Computed values

Calculations on methoxo(methyl)bis(methylcyclopentadienyl)hafnium adsorbed on a full inhibitor layer of (dimethylamino)trimethylsilane (bound by SiMe3(NMe2) → SiC5H14N* + ½ H2; 2.0 per nm²), less one molecule per cell, on pristine W(110) (supercell area of 1.48 nm²) with rev-vdW-DF2//r2SCAN+rVV10 (remark: not checked against measurements) yield a molecular adsorption energy (negative if bound) of -1.62 eV.

Calculations on 1,2-ethanedithiol adsorbed on model SiOCH: methylated a-SiO$_{2}$, 2.8 Si-CH$_{3}$ nm⁻², 1.4 OH nm⁻² (supercell area of 1.45 nm²) with rev-vdW-DF2//r2SCAN+rVV10 (remark: not checked against measurements; one patch of a glass that a learned potential made; the slab may have a lower form) yield a molecular adsorption energy (negative if bound) of -0.78 eV.

Calculations on bis(cyclopentadienyl)dimethylhafnium adsorbed on amorphous Si$_{3}$N$_{4}$ with 4.3×10¹⁴ cm⁻² NH$_{2}$ and 4.3×10¹⁴ cm⁻² NH (supercell area of 1.16 nm²) with rev-vdW-DF2//r2SCAN+rVV10 (remark: not checked against measurements; one patch of a glass that a learned potential made; the slab has a lower form) yield a molecular adsorption energy (negative if bound) of -0.73 eV.

Calculations on (1,3-cyclohexadiene)(p-cymene)ruthenium adsorbed on a full inhibitor layer of acetylacetone (enol) (bound by Hacac → C5H7O2* + ½ H2; 2.5 per nm²), less one molecule per cell, on bare Ru(0001) (1.57 nm² cell) with r2SCAN+rVV10 (remark: not checked against measurements) yield a molecular adsorption energy (negative if bound) of -1.05 eV.